Simulation summary

Within SevenNet-0+D3(BJ) (machine-learned potential), β-quartz silicon dioxide is found to have a relative energy vs. the P1 polymorph of -50.92 meV per atom.